First-principles data

compound, case, theory, remark, net growth per cycle (GPC) of Mo at 400 °C [atoms/nm²]
Mo((CH₃)₃CN)2(N(CH₃)₂)2/H₂ thermal ALD process for Mo on Mo(110), "doses: 10 Pa for 2 s then 100 Pa for 10 s, with 5 s purges", a mean-field microkinetic model on r2SCAN+rVV10//rev-vdW-DF2 (worse than guessing on published processes), "this model missed its lab check; the model has no sink for the precursor's carbon, so any that stays limits growth; no growth of Mo, with solid MoC favoured; that may be false, as this functional puts deposition too far uphill; not yet steady", 0.00